Calculated properties

one B atom on free-standing monolayer h-BN with a 21.8° tilt boundary of pentagons and heptagons, with B-B bonds (penetration transition state, optimized defect has two distinct faces, one denoted upper) was studied in rev-vdW-DF2 on r2SCAN+rVV10 geometries (remark: bonds of the sheet break open; the top is no saddle, but the path's highest minimum; changing places with one of the sheet's atoms may be far easier), where its net spin moment equals 1 μB. C2H6 adsorbed on the clean Ta(110) surface (undissociated, 0.81 molecules/nm²) was studied in r2SCAN+rVV10, where its net Bader charge on the adsorbate equals -0.07 e and its work function change on adsorption equals -0.50 eV. interstitial O near the interface of nitrided SiO2 on Si(110) (1.9 Å into the Si from interface 1, bonded to 2 Si at charge 0) was studied in HISS (remark: one site in one model; shallow levels aren't counted), where its stable charge across the gap of Si equals 0.00 e. Within HSE06+D3(BJ)//r2SCAN+rVV10, an adsorbed Mn6 cluster on the basal plane of monolayer 1T-HfS2 (no reaction with the surface) (remark: the same calculation in r2SCAN+rVV10 missed its lab check; the flat form isn't level) is found to have an energy of the heaped or upright form less the flat-lying form of -0.36 eV. Within transition-state theory with Eckart tunneling on PW6B95-D3(BJ)//ωB97X-D3(BJ), the gas-phase ligand exchange NbBr5 + SiCl4 → NbBr4Cl + SiBrCl3 (remark: not checked against measurements) is found to have a log10 of the rate constant in cm³ molecule⁻¹ s⁻¹ (100 °C, high-pressure limit) of -27.5, a log10 of the rate constant in cm³ molecule⁻¹ s⁻¹ (200 °C, high-pressure limit) of -24.9, a log10 of the rate constant in cm³ molecule⁻¹ s⁻¹ (300 °C, high-pressure limit) of -23.2 and a log10 of the rate constant in cm³ molecule⁻¹ s⁻¹ (400 °C, high-pressure limit) of -22.0. Within r2SCAN+rVV10, H/Au(100) with 8.9 H atoms nm⁻² adsorbed on the originally clean surface (1.34 nm² surface cell) (remark: from a provisional projection) is found to have a mean ICOHP of the intact back bonds to Au before the modification (surface Au bonded to 1 H of the added atoms) of -0.71 eV and a mean ICOHP of the intact back bonds to Au after the modification (surface Au bonded to 1 H of the added atoms) of -0.66 eV. (001)-oriented polar orthorhombic HfO2 (space group Pca2_1) between short-circuited titanium-terminated TiN(111) electrodes (8 cation planes thick, rock-salt TiN strained to fit the film, abrupt single-domain model, polarization counted from cubic fluorite, with 1/2 O added and 1/2 H added for each outermost cation at its top interface, at the top electrode) was studied in r2SCAN+rVV10 (remark: this method missed its lab check; includes any change in the interface's bonding), where its change in the electron barrier on polarization switching (pointing away from the electrode minus toward it) equals -0.03 eV and its effective screening length equals -0.002 Å. Within hybrid DFT (HSE06), an O atom (bonded to 1 Si at 1.60 Å and 2 Hf at 2.09 to 2.23 Å; 0.1 Å into the amorphous HfO2 from the SiO2/HfO2 interface nearest the channel's lower face) in a stack of HfO2/SiO2 on (001) Si0.5Ge0.5 coherently strained to silicon (remark: one small model of the interface; the alloy is an ordered stand-in) is found to have an intrinsic-atomic-orbital (IAO) charge of O (ground state) of -0.86 e. CuBe [Pm-3m] (under (110)[1-11] shear, all other stress components relaxed) was studied in DFT (r2SCAN), where its true shear stress (at 17.5% shear strain) equals 4.86 GPa and its true shear stress (at 19.2% shear strain) equals 5.17 GPa. *Rh(C2H4) → *Rh + *C2H4 on Rh(100) was studied in r2SCAN+rVV10//rev-vdW-DF2 (remark: this method puts whole depositions too far uphill), where its reaction energy (each species adsorbed separately) equals 0.07 eV. Within hybrid DFT (HSE06), an Ag_{Al} center in ordered Ga0.25Al0.75P [P-43m] (ordered alloy) is found to have an emission width at 300 K (electron capture at charge -1) of 0.24 eV. Within detailed balance with unit sticking on optB88-vdW//rev-vdW-DF2, Al(CH3)ClI on Al/Cu-terminated η2-CuAl(001) (axis setting b < c < a) (remark: the same calculation in rev-vdW-DF2 missed its lab check on binding energies) is found to have a log10 of the desorption rate constant in s⁻¹ (200 °C) of -5.0, a log10 of the desorption rate constant in s⁻¹ (300 °C) of -1.1 and a log10 of the desorption rate constant in s⁻¹ (400 °C) of 1.6. diffusion of the interstitial C along the coincidence interface of RuAl(110) with Ti(0001) (10:18 coincidence cell, rotation angle 5.3°, Ti strained by -2.2% and -4.2%) was studied in DFT (r2SCAN) (remark: this method missed its lab check; an idealized interface; the defect probably lies lower away from the interface), where its segregation energy from the same defect in bulk RuAl (negative if bound) equals -1.59 eV. Within HISS, an O vacancy near the interface of Al2O3 on As-terminated In0.5Ga0.5As(001) (3.6 Å into the amorphous Al2O3 from interface 2, the lower As-terminated (001) face of In0.5Ga0.5As against Al2O3, at a site bonded to 3 Al, Fermi level at the VBM of In0.5Ga0.5As, against O2 molecules) (remark: one site in one model; includes a wider rearrangement of the stack; a lower structure may be missing; not checked against measurements) is found to have a formation energy (charge +2) of 4.63 eV. monoclinic (P21/c) HfO2 where La occupies 12.5% of the cation sites and F occupies 6.25% of the anion sites (cell and ions relaxed to zero stress, single Hf28La4O60F4 SQS cell) was studied in DFT (LDA), where its mean static permittivity (at fixed strain) equals 18.4, its lowest principal static permittivity (at fixed strain) equals 16.4, its middle principal static permittivity (at fixed strain) equals 18.2 and its highest principal static permittivity (at fixed strain) equals 20.6. Al(C2H5) adsorbate on Ni2Al3(10-11), Al-terminated was studied in rev-vdW-DF2, where its net Bader charge on the adsorbate equals 0.34 e, its work function change on adsorption (one adsorbate per 1.21 nm²) equals 0.17 eV and its highest harmonic wavenumber of the adsorbate equals 2986 cm-1. the gas-phase dissociation Co(vtms)(CO)(NO) → Co(vtms)(NO) + CO (vtms: vinyltrimethylsilane) was studied in ωB97M-V//ωB97X-D3(BJ) (remark: not checked against measurements; far from the other functionals; spin-contaminated), where its bond dissociation energy at 0 K equals 1.12 eV. Within DD-PBE0 on HSE06 geometries, copper substituting for boron in zinc-blende boron nitride (charge +1, spin 3/2, about Td symmetry, nucleus: Cu with 4 N at 1.80 Å, part of the defect and with the most spin) (remark: not checked against measurements) is found to have a quadrupole coupling eQVzz/h of ⁶³Cu of 0.00 MHz. The (C_{i} + Sc_{Si}) complex in 4H-SiC (k configuration on the Si sublattice, M(q = -1) = 0 μ_B, M(q = -2) = 1 μ_B) was studied in hybrid DFT (HSE06), where its mass-weighted displacement ΔQ between the charge states (-1/-2) equals 1.13 amu^½ Å and its largest displacement of an atom between the charge states (-1/-2) equals 0.11 Å. Within RPBE//r2SCAN+rVV10, the reaction SiH3(NiPr2) → SiH3* + NiPr2* (dissociative adsorption) on clean r-TiO2(110) (1.15 nm² surface cell) (remark: r2SCAN+rVV10 missed its lab check on barriers; sensitive to the slab's thickness) is found to have an activation barrier (from the adsorbed state) of 1.95 eV, a transition-state energy (relative to the separated reactants) of 2.25 eV, a reverse barrier of 1.78 eV and an overall barrier (largest rise from any state to a later one) of 2.25 eV. Within HSE06 on r2SCAN geometries, an In atom (bonded to 6 O at 2.10 to 2.64 Å) in amorphous In-Zn oxide (In:Zn = 2:1) (defect-free, quenched sample 4) (remark: such values missed their lab check, which had only other elements; a learned potential made the glass) is found to have a quadrupole coupling C_Q of ¹¹⁵In of 145 MHz. Within HISS, a Fe_{Si} center in sinoite (Si2N2O) (net magnetization 5 μB (q = -1), 4 μB (q = -2)) (remark: such values missed their lab check) is found to have a vertical emission energy if radiative (electron capture at charge -1) of 1.68 eV, a vertical photoionization energy (electron release from charge -2) of 3.35 eV, a vertical emission energy if radiative (hole capture at charge -2) of 4.08 eV and a vertical photoionization energy (hole release from charge -1) of 5.75 eV. A Zn atom (bonded to 3 O and 1 H; to 4 O without the defect; 1.73 Å from the defect) at an O vacancy with one H 2.1 Å away (charge +1; as H on metal; the missing O was bonded to 3 Ga; the metals nearest to the vacant site are Ga at 1.9 Å, Ga at 2.2 Å, Ga at 2.4 Å, Zn at 2.6 Å and Zn at 2.7 Å) in amorphous oxide of Ga and Zn in the atomic ratio 1:2 was studied in DFT (r2SCAN) (remark: such values missed their lab check; a learned potential made the glass), where its quadrupole coupling C_Q of ⁶⁷Zn equals 20.3 MHz and its field-gradient asymmetry η equals 0.73. the aqueous cleavage of the Si-N bond of Si(OPO(OH)2)(OH)2-NHSiH3 (a cluster model of nitride in phosphoric acid) by H3PO4 with H3O⁺ (extra explicit H2O: 3, etchant: 1 mol/L, preassociated, mechanism: associative) was studied in LC-ωPBE-D3(BJ)/SMD//B3LYP-D4 (remark: this method missed its lab check; ωB97M-V's Si-N barriers are far below those from measured etch rates), where its Gibbs energy barrier at 25 °C (largest rise from the reactants or any minimum reached first) equals 31.2 kJ/mol and its log10 of the Eyring rate per bond in s⁻¹ (25 °C, 1 mol/L of preassociated etchant) equals 7.3. Within DFT (PBEsol), a (111)-stacked superlattice of perovskite-structured BaTiO3 and CaTiO3 (2 and 2 cation planes in turn, stress-free, space group R3, pseudocubic axes a ≤ b ≤ c, single domain at 0 K and fixed strain) (remark: the same calculation in r2SCAN+rVV10 missed its lab check; the cell is polar, so this may be a frozen ferroelectric's response) is found to have a lowest principal static permittivity of 46.2, a middle principal static permittivity of 79.0 and a highest principal static permittivity of 79.0. Within r2SCAN ΔSCF on r2SCAN+rVV10 geometries, a surface O atom (bonded to 4 La; 1.1 Å below the adsorbate-free surface's top heavy atom) beside reacted H2S (split into SH (on La) and H (on O)) on bare h-La2O3(0001) (θ = 0.83 nm⁻²) (remark: its lab check passed, but had no case like this; the substrate's O line converged slowly; other products may be lower) is found to have an initial-state part of the O 1s shift (relative to the substrate's own line) of -0.34 eV. Within DFT (r2SCAN), an O atom (bonded to 1 In and 3 Zn; 2.85 Å from the defect) at interstitial H (charge -1; as H on metal; nearest metals Zn at 1.6 Å, Zn at 1.7 Å, In at 3.1 Å, In at 3.4 Å and Zn at 3.4 Å) in amorphous phase of In-Ga-Zn-O with 5:1:6 cation stoichiometry (remark: not checked against measurements; a learned potential made the glass; usually not the lowest form at this charge; includes a lasting rearrangement of the glass; without the cell's charged background, about 0.2 eV higher per unit of positive charge; with the core hole its sign may differ) is found to have an initial-state O 1s binding-energy shift (relative to its element's mean in the defect-free film) of -0.55 eV and an initial-state O 1s binding-energy shift (relative to the same atom without the defect) of -0.45 eV. The band of the antisymmetric Si-N stretch of N bonded to Hf and two Si (one mode per cell) at the reacting site before the step N-HfCl2(NH2)* + NH3 → N-HfCl(NH2)2* + HCl (earlier: HfCl4 binds at N-H and loses Cl as HCl, then NH3 replaces the grafted group's Cl with NH2, releasing HCl) on β-Si3N4(0001) with 6.0 NH2/nm² and 6.0 NH/nm² (cell area 1.5 nm²) was studied in DFT (PBEsol), where its mean length of the stretching bonds equals 1.700 Å. An O atom (bonded to 1 In and 3 Zn; 3.89 Å from the defect) at an O vacancy (charge +2; the missing O was bonded to 2 In and 1 Zn; nearest metals In at 2.1 Å, Zn at 2.2 Å, In at 2.3 Å, Zn at 2.6 Å and Zn at 3.2 Å) in amorphous oxide of In and Zn in the atomic ratio 1:2 was studied in DFT (r2SCAN) (remark: such values missed their lab check; a learned potential made the glass), where its quadrupole coupling C_Q of ¹⁷O equals 3.10 MHz and its field-gradient asymmetry η equals 0.47. Within r2SCAN+rVV10 + harmonic transition-state theory on rescaled r2SCAN geometries and vibrations, interstitial C (C_{i}) diffusion in Ti2AlN [P63/mmc] (C on the N site with that atom kicked out in the ground state, along the fastest diffusion direction, in the (001) plane) (remark: not checked against measurements; the lowest interstitial has a host atom off its site, which may take a high barrier to reach; in the undisturbed crystal it would dissolve less, bind to vacancies more strongly and perhaps move faster; reaching this path from the most stable site may cost more) is found to have a log10 of the diffusivity in m²/s (100 °C) of -31.2, a log10 of the diffusivity in m²/s (400 °C) of -20.2, a log10 of the diffusivity in m²/s (800 °C) of -15.1, an activation energy of diffusion (Arrhenius slope at 400 °C) of 1.82 eV and a log10 of the diffusion prefactor D0 in m²/s (400 °C) of -6.6. Mn-for-Sc substitution at the Σ11 (113)[1-10] STGB of L1₂-ordered Al3Sc (number of solute atoms per unit GB area = 1.81 nm⁻²) was studied in LDA + Landauer transport (remark: the same calculation in r2SCAN missed its lab check on pure metals' clean boundaries; what a magnetic solute adds depends strongly on the functional; may not be converged), where its specific resistance of one spin channel alone (spin up) equals 3.53 fΩ m² and its specific resistance of one spin channel alone (spin down) equals 3.27 fΩ m². The removal of one surface atom as HfCl4(g) on initially bare m-HfO2(-111) after adsorption of 10.7 HCl/nm² (1.31 nm² surface cell) was studied in HSE06//r2SCAN+rVV10 (remark: not checked against measurements; a rebuilt layer, which a real surface needn't reach; an upper bound), where its removal energy (at the easiest site found, with any ligands taken from the surface) equals 0.75 eV.